Simulation summary

When an O atom (neighbours Zn at 1.98 Å (which has 4 O), Zn at 1.98 Å (4 O), In at 2.05 Å (4 O); 2.66 Å from the defect) at interstitial H (charge -1; as H on metal; nearest metals Ga at 1.6 Å, In at 2.3 Å, Zn at 2.7 Å, Ga at 3.0 Å and Ga at 3.0 Å) in underdense amorphous InGaZnO4 of density 4.75 g/cm³ is calculated with HSE06 ΔSCF on r2SCAN geometries (remark: not checked against measurements; a learned potential made the glass; usually not the lowest form at this charge; includes a lasting rearrangement of the glass; without the cell's charged background, about 0.2 eV higher per unit of positive charge), the O 1s binding energy relative to the average for oxygen in the defect-free film is -0.93 eV. When an added O atom (bonded to 6 Ti at 2.16 to 2.27 Å; 4.3 Å into the electrode from the electrode's outer plane) at O on N's site (4.3 Å into the electrode from the electrode's outer plane) in a stack of monoclinic ZrO2(010) between TiN(001) electrodes with 5.5 more O per nm² is calculated with LAK ΔSCF on r2SCAN geometries (remark: atoms' shifts narrowly missed their lab check; one small model of the interface; the shift's zero is unsure by a few tenths of an eV; includes this model's interface dipole), the O 1s core-level binding-energy shift ΔEB from the mean peak position 3 to 5.5 Å from the metal in monoclinic ZrO2(010) with the defect absent is 0.85 eV. When an O atom (bonded to 1 Si at 1.65 Å and 2 Hf at 2.09 to 2.12 Å; 2.4 Å from the defect's centre; 0.2 Å into the monoclinic HfO2 from the interface) at an O vacancy (charge 0; 2.6 Å into the monoclinic HfO2 from the interface) in a stack of monoclinic-phase (001) HfO2 on top of a-SiO2 is calculated with HSE06 ΔSCF (remark: atoms' shifts narrowly missed their lab check; one small model of the interface), the XPS binding-energy shift of O 1s from the same atom's defect-free value is 0.07 eV. When Cu incorporated on the Hf sublattice in baddeleyite-type HfO2 (charge -3, atom: O with 2 Hf at 1.95 to 2.02 Å and 1 Cu at 1.97 Å, 2.0 Å from the defect) is calculated with r2SCAN ΔSCF (remark: such values missed their lab check), the O 1s core-level shift relative to the same site in the perfect crystal is -1.01 eV, the O 1s core-level shift with respect to the site-averaged pristine bulk value is -1.26 eV, the initial-state contribution to the O 1s core-level shift relative to the same site in the perfect crystal is -0.91 eV and the final-state term of the O 1s CLS (referenced to the equivalent site in the defect-free bulk) is -0.10 eV. We ran RPBE ΔSCF on r2SCAN+rVV10 geometries on an O atom (bonded to H and C, and to Ti of the surface; donating an H bond to N) of intact adsorbed BuOH on clean (100) surface of TiN (adsorption density 0.86 nm⁻²) (remark: not checked against measurements; the hole is probably overscreened in this small cell) and found that its core-level O 1s binding-energy shift (relative to O bonded to H and C in gaseous BuOH, after adding the adsorbate-free surface's work function) is -1.81 eV. We ran HSE06 ΔSCF on r2SCAN+rVV10 geometries on an O atom (in C5H2F6O2; bonded to H and C; donating an H bond to O) of reacted hexafluoroacetylacetone (enol) (turned into C6H5F6O2 (with CH3 from the slab, on Si)) on α-cristobalite SiO2(101) with OSiMe3 and OH coverages of 2.4 and 2.4 nm⁻² (adsorption density 0.61 nm⁻²) (remark: not checked against measurements; one of several forms of this termination; other products may be lower) and found that its core-level O 1s binding-energy shift (relative to O bonded to H and C in gaseous Hhfac) is -2.15 eV. When an O atom (in CH3O2; bonded to C, and to Si of the surface) of reacted HCOOH (turned into CH3O2 (with H from the slab, on Si)) on H/Si(100)-(2×1) (1 ML, one H per dimer atom) (adsorption density 0.85 nm⁻²) is calculated with HSE06 ΔSCF on r2SCAN+rVV10 geometries (remark: not checked against measurements; other products may be lower), the O 1s core-level shift with respect to C-bound O in gaseous HCOOH is -2.44 eV. When a La vacancy defect in rhombohedral perovskite LaAlO3 (charge -3, atom: O with 2 Al at 1.86 to 1.87 Å and 3 La at 2.59 to 2.66 Å, 2.7 Å from the defect) is calculated with HSE06 ΔSCF on r2SCAN geometries (remark: such values missed their lab check), the EB(O 1s) − EB(O 1s, perfect crystal) is -0.62 eV. We ran PBEsol ΔSCF on HSE06 geometries on an O atom (bonded to 2 Hf at 2.09 to 2.10 Å and 1 Zr at 2.21 Å; 2.5 Å from the defect's centre; 5.5 Å into the orthorhombic Hf0.5Zr0.5O2 from the interface) at an O vacancy (charge +2; 3.0 Å into the orthorhombic Hf0.5Zr0.5O2 from the interface) in a stack of o-phase Hf0.5Zr0.5O2(100) on an amorphous SiO2 layer (remark: atoms' shifts narrowly missed their lab check; one small model of the interface; the alloy is an ordered stand-in) and found that its core-level O 1s binding-energy shift (relative to the mean line inside the orthorhombic Hf0.5Zr0.5O2 without the defect) is 0.43 eV, its initial-state part of the O 1s shift (relative to the mean line inside the orthorhombic Hf0.5Zr0.5O2 without the defect) is 0.50 eV and its final-state part of the O 1s CLS vs. the mean line in the interior of defect-free o-Hf0.5Zr0.5O2 is -0.07 eV. When a defect pair of O incorporated on the As sublattice and Si incorporated on the Ga sublattice in zinc-blende GaAs (F-43m) (charge 0, atom: O with 1 Si at 1.62 Å and 1 Ga at 1.97 Å, part of the defect) is calculated with r2SCAN ΔSCF (remark: such values missed their lab check; one k-point can split like atoms by about 0.3 eV), the O 1s core-level shift with respect to O_As in the +1 charge state is -0.33 eV, the initial-state component of the O 1s XPS chemical shift, referenced to oxygen substituting for arsenic in the +1 charge state is -0.91 eV and the final-state screening term in ΔEB(O 1s) relative to O_As(q = +1) is 0.58 eV. When an oxygen–titanium divacancy in rutile TiO2 (charge -2, atom: O with 2 Ti at 1.82 Å, 2.0 Å from the defect) is calculated with HSE06 ΔSCF on r2SCAN geometries (remark: such values missed their lab check), the EB(O 1s) − EB(O 1s, perfect crystal) is -0.30 eV. We ran r2SCAN ΔSCF on an O atom (neighbours Ga at 1.87 Å (which has 4 O), Ga at 1.94 Å (5 O), In at 2.23 Å (7 O), In at 2.29 Å (6 O)) in indium gallium oxide (amorphous, 1 In per 1 Ga) (quenched sample no. 4, free of defects) (remark: not checked against measurements; a learned potential made the glass) and found that its O 1s binding energy relative to the average for oxygen in the defect-free film is 1.01 eV. We ran r2SCAN ΔSCF on an O atom (of a hydroxyl; neighbours Zn at 2.03 Å (which has 4 O), Zn at 2.07 Å (4 O), In at 2.27 Å (6 O); H at 0.988 Å; 0.99 Å from the defect) at interstitial H (charge +1; as a hydroxyl; nearest metals Zn at 2.2 Å, Zn at 2.5 Å, Zn at 2.5 Å, In at 2.7 Å and Zn at 3.1 Å) in In-Ga-Zn oxide (amorphous, 1:1:2 metal atomic ratio) (remark: a learned potential made the glass; without the cell's charged background, about 0.2 eV higher per unit of positive charge) and found that its O 1s binding energy relative to the average for oxygen in the defect-free film is 1.64 eV. We ran HSE06 ΔSCF on r2SCAN geometries on Zn on Al's site next to a vacancy of O in α-Al2O3 (R-3c) (charge -1, atom: O with 3 Al at 1.81 to 1.91 Å and 1 Zn at 2.06 Å, 2.1 Å from the defect) (remark: such values missed their lab check) and found that its EB(O 1s) − EB(O 1s, perfect crystal) is -1.00 eV. We ran r2SCAN ΔSCF on an O atom (neighbours Ga at 1.85 Å (which has 4 O), Zn at 1.97 Å (3 O), Zn at 2.06 Å (3 O), Zn at 2.09 Å (5 O); 2.75 Å from the defect) at an O vacancy (charge 0; the missing O was bonded to 1 Ga and 2 Zn; nearest metals Ga at 1.5 Å, Zn at 1.6 Å, Zn at 2.0 Å, Ga at 3.1 Å and Zn at 3.6 Å) in gallium zinc oxide (amorphous, 1 Ga per 2 Zn) (remark: not checked against measurements; a learned potential made the glass) and found that its O 1s binding energy relative to the average for oxygen in the defect-free film is -0.37 eV. We ran HSE06 ΔSCF on r2SCAN geometries on a hydroxyl's O at interstitial H (charge -1; with two electrons trapped on metals) in amorphous In-Ga-Zn oxide (In:Ga:Zn = 2:1:1) (remark: a learned potential made the glass; without the cell's charged background, about 0.2 eV higher per unit of positive charge; most sites may ionize in a larger cell; some sites aren't minima in HSE06; most sites include a lasting rearrangement of the glass; most sites are probably less stable than at charge +1) and found that its mean O 1s binding energy of the 3 sites bound to 1 In, 1 Ga and 1 Zn minus that of all O atoms in the defect-free film is 2.02 eV and its chemical shift of the O 1s binding energy with respect to its average in the defect-free film, averaged over the 3 O atoms bound to 1 In and 2 Zn is 0.81 eV. We ran r2SCAN ΔSCF on an O atom (neighbours Zn at 1.98 Å (which has 5 O), Zn at 2.05 Å (5 O), In at 2.08 Å (5 O), In at 2.46 Å (6 O)) in In-Ga-Zn oxide (amorphous, 3:1:1 metal atomic ratio) (quenched sample no. 1, free of defects) (remark: not checked against measurements; a learned potential made the glass) and found that its O 1s binding energy relative to the average for oxygen in the defect-free film is -0.31 eV. When an O atom (bonded to 2 Si at 1.62 Å with an angle of 166°; 2.3 Å from the defect's centre; 1.8 Å into the amorphous SiO2 from the interface at the C face (000-1) of 4H-SiC) at interstitial H (charge 0; spin moment 1 μB; 0.3 Å into the amorphous SiO2 from the interface at the C face (000-1) of 4H-SiC) in a stack of SiO2 on the polar faces of 4H-SiC is calculated with HSE06 ΔSCF (remark: atoms' shifts narrowly missed their lab check; one small model of the interface; the mean of any spin-split line), the O 1s XPS peak shift toward higher binding energy from the average position inside the amorphous SiO2 before the defect is introduced is -0.37 eV. We ran r2SCAN ΔSCF on HSE06 geometries on an O atom (bonded to 3 Hf at 2.05 to 2.26 Å; 4.9 Å into the amorphous HfO2 from the SiO2/HfO2 interface nearest the channel's lower face) in a stack of HfO2/SiO2 on Si(001) (model 2) (remark: atoms' shifts narrowly missed their lab check; one small model of the interface; includes this model's interface dipole) and found that its ΔEB(O 1s) relative to the average inside the amorphous SiO2 on the upper channel face is -2.05 eV. We ran r2SCAN ΔSCF on an O atom (of a hydroxyl; neighbours In at 2.20 Å (which has 5 O), In at 2.25 Å (5 O); H at 0.972 Å; 0.97 Å from the defect) at an O vacancy holding two H (charge +2; as one H on metal and a hydroxyl; the missing O was bonded to 4 In; nearest metals In at 2.1 Å, In at 2.3 Å, In at 2.6 Å, In at 2.6 Å and In at 3.3 Å) in In-Ga-Zn oxide (amorphous, 4:2:3 metal atomic ratio) (remark: a learned potential made the glass; without the cell's charged background, about 0.2 eV higher per unit of positive charge) and found that its O 1s binding energy relative to the average for oxygen in the defect-free film is 1.70 eV. We ran HSE06 ΔSCF on an O atom (bonded to 3 Al at 1.76 to 2.08 Å; 4.8 Å from the defect's centre; 3.5 Å into the amorphous Al2O3 from the interface) at an O vacancy (charge 0; 5.4 Å into the amorphous Al2O3 from the interface) in a stack of amorphous Al2O3 on β-Ga2O3(-201) (remark: atoms' shifts narrowly missed their lab check; one small model of the interface; the glass has partly ordered; includes this model's interface dipole) and found that its core-level O 1s binding-energy shift (relative to the mean line inside the β-Ga2O3 without the defect) is -0.19 eV. We ran LAK ΔSCF on r2SCAN geometries on an O atom (neighbours Zn at 2.02 Å (which has 4 O), In at 2.18 Å (6 O), In at 2.19 Å (5 O), In at 2.23 Å (6 O); 2.67 Å from the defect) at interstitial H (charge -1; as H on metal; nearest metals Zn at 1.7 Å, Zn at 1.8 Å, In at 2.2 Å, Zn at 3.3 Å and Zn at 3.3 Å) in amorphous In-Zn oxide (In:Zn = 1:1) (remark: not checked against measurements; a learned potential made the glass; usually not the lowest form at this charge; includes a lasting rearrangement of the glass; without the cell's charged background, about 0.2 eV higher per unit of positive charge) and found that its O 1s binding energy relative to the average for oxygen in the defect-free film is -0.55 eV. When a surface O atom (bonded to 3 La, and to Si of the adsorbate; 0.1 Å below the adsorbate-free surface's top heavy atom) beside the adsorbed product of the step O-H* + SiMe3(NMe2) → O-SiMe3* + HNMe2 on hydroxylated hexagonal La2O3(0001) surface at a coverage of 10.0 OH nm⁻² (adsorption density 0.83 nm⁻²) is calculated with PBEsol ΔSCF on r2SCAN+rVV10 geometries (remark: its lab check passed, but had no case like this; one of several forms of this termination; the surface is metastable, as it has a lower form; the substrate's O line converged slowly; the product may have lower forms; a little less sure, as it converged slowly), the XPS chemical shift of O 1s from the substrate component is 1.62 eV. When an O atom (bonded to H and C, and to Al of the surface) of intact adsorbed EtOH on bare Al(111) slab (adsorption density 0.91 nm⁻²) is calculated with RPBE ΔSCF on r2SCAN+rVV10 geometries (remark: not checked against measurements), the core-level O 1s binding-energy shift (relative to O bonded to H and C in gaseous EtOH, after adding the adsorbate-free surface's work function) is -0.73 eV.